With r²SCAN+rVV10, we obtain for ZnIn2SnP4 in I-42m, #121 a volumetric mass density of 4.67 g cm⁻³, an E_hull (compound itself excluded from the hull) of 8 meV per atom and an E_coh of 3.38 eV atom⁻¹.

Calculations on the (10-1) surface of ScAl3N4 in Cm with r²SCAN+rVV10 (remark: from the mean of two faces 1.8 eV apart) yield an E_vac − E_CBM (semilocal DFT) of 1.26 eV and a VBM depth below vacuum (semi-local functional) of 5.49 eV.

Calculations on PbTcO3 in Imma, #74 with DFT-r2SCAN yield a maximum magnetic moment on an individual atom of 1.53 Bohr magnetons, a saturation magnetization of 0.00 T and an energy gain of the FM state over the most stable alternative spin configuration of -307 meV per magnetic atom.

With DFT-r2SCAN, we obtain for a (310)-oriented Ni3Ge4 surface in C2/m, #12 (spin polarisation off) a surface energy γ of 1.16 J/m2.